Computed values

1. tetragonal Pt2MnMg [I4/mmm]: r2SCAN number of electrons in occupied 3d states per Mn atom 5.5, E_F-referenced center of mass of the occupied Mn 3d partial DOS -3.34 eV, number of electrons in occupied 5d states per Pt atom 9.3, E_F-referenced center of mass of the occupied Pt 5d partial DOS -3.53 eV
2. cubic FeNaCs2F6 [Fm-3m]: GW (G₀W₀@r2SCAN) computed band gap 6.5 eV